C dangling-bond center (C occupying an outermost-layer Si site, three back bonds to C) near the interface in model 4 of SiO2 on the (0001) and (000-1) faces of 4H-SiC, 0.9 Å into the 4H-SiC from interface 1, the Si face, (0001), of 4H-SiC against SiO2, total charge 0, reaction: C-H → bare C + H on a nearby anion by HSE06 (remark: one path at one site in one model; this method missed its lab check) -> ΔE‡ (forward) 4.07 eV